DFT results

ordered Ga0.2Al0.8As (#82) / GFN1-xTB (tight binding) / elastic-constant Debye temperature TD 309.7 K
Y2SiS (#166) / GGA-PBEsol / elastic-constant Debye temperature TD 360.4 K
Ti2Zn5Ir (#139) / PET-OMAD-S (machine-learned potential) / elastic-constant Debye temperature TD 303.3 K
Sr3Ca2Bi2O2 (#115) / MACE-MPA-0 (machine-learned potential) / elastic-constant Debye temperature TD 237.4 K
TiPtSi (#186) / PET-MAD-S 1.6 (machine-learned potential) / elastic-constant Debye temperature TD 374.6 K
Zn4SSeTe2 (I-42m) / GGA-PBEsol / elastic-constant Debye temperature TD 257.4 K
NaYSeTe (#160) / vdW-DF-C09 / elastic-constant Debye temperature TD 257.6 K
InPt2Si2 (C2/m) / GGA-PBEsol / elastic-constant Debye temperature TD 293.6 K
Ru3Ni2 (#65) / GGA-PBEsol / elastic-constant Debye temperature TD 492.6 K
Ti2MoRu (Fm-3m) / GGA-PBEsol / elastic-constant Debye temperature TD 405.4 K
Ag2Te2Se (#12) / GGA-PBEsol / elastic-constant Debye temperature TD 108.2 K
ZnScS2 (#166) / HISS / elastic-constant Debye temperature TD 406.2 K
TaCu (#187) / vdW-DF / elastic-constant Debye temperature TD 250.2 K
LuCuGa (#194) / HSE / elastic-constant Debye temperature TD 309.8 K
BeMgSe2 (#115) / GGA-PBEsol / elastic-constant Debye temperature TD 313.4 K
BiRhF6 (#148) / r²SCAN / elastic-constant Debye temperature TD 226.8 K